r2SCAN meta-GGA gives BaIrSiO6 in P312 an E_form of -2.05 eV atom⁻¹. HSE06 hybrid DFT gives MgGa₂SnN₄ in No. 25 (remark: doubtful: the k-mesh, or the interpolation on it, may be too coarse) a reflectance (589 nm) of 16.86 %, a n(589 nm) of 2.388 and an imaginary part of the refractive index at 589 nm of 0.102. HSE06 hybrid DFT predicts that MgCdZn4Se6 in P3m1 has a density of 4.905 g/cm³, a nearest-neighbor distance averaged over all atoms of 2.489 Å, an a of 4.105 Å, a cell length c of 20.23 Å and an avg. NN distance at the Se site (4 neighbors) of 2.520 Å. r2SCAN meta-GGA predicts that HfMoZr₄N₆ in No. 6 has an a of 5.554 Å, a b of 3.216 Å, a cell length c of 7.830 Å, a density of 8.588 g/cm³, a nearest-neighbor distance averaged over all atoms of 2.234 Å and an angle β between the conventional lattice vectors a and c of 90.04 deg. rVV10 gives C₄HP₅ in No. 14 a min. optical phonon freq. at Γ (imag. as negative) of 37.59 cm⁻¹. r2SCAN meta-GGA predicts that Zr₄RuGa in No. 124 has a density of 7.277 g/cm³, a nearest-neighbor distance averaged over all atoms of 2.783 Å, an a of 6.558 Å, a cell length c of 5.684 Å and an avg. NN distance at the Ru site (10 neighbors) of 2.786 Å. DFT (PBEsol) predicts that Y₅O₇ in No. 12 (+1.5% [010] uniaxial strain) has a computed energy gap of 0.00 eV. DFT (PBEsol) predicts that CsEuTe2 in P63/mmc has an a of 4.598 Å, a cell length c of 17.45 Å, a density of 5.613 g/cm³ and a nearest-neighbor distance averaged over all atoms of 3.302 Å. r2SCAN meta-GGA gives Fe3Pd5 in P4/mmm a total magnetic moment per atom of 1.39 μB/atom. r2SCAN meta-GGA predicts that BaAgTeF in P4/nmm has a C33 of 48.99 GPa, a C44 of 16.99 GPa, a Poisson's ratio (Voigt–Reuss–Hill average) of 0.330, a longitudinal acoustic velocity (polycrystalline average) of 3.269 km/s, an isotropic aggregate VS of 1.647 km/s and a ΘD (elastic) of 188.0 K. DFT (PBEsol) gives Sn₂As₃O₁₀ in No. 8 a volume of 13.8 Å3/atom. vdW-DF3-opt2 gives TaPtS₃Se in No. 156 an E_form of -0.75 eV atom⁻¹. r2SCAN meta-GGA predicts that L12 NbRu₃ has a volume of 14.5 Å3/atom. PBEsol+D3(BJ) predicts that KNaTl2Cl8 in I-4 (-1% uniaxial strain along [100]) has an electron band mass of 0.54 mₑ. DFT (PBEsol) gives Cs3PSeS2 in Cm (Cm order with 33% unlike pairs) an E_form of -0.95 eV atom⁻¹. SevenNet-0 (machine-learned potential) gives VW₂Pd₁₂ in No. 87 an E_form of -0.13 eV atom⁻¹.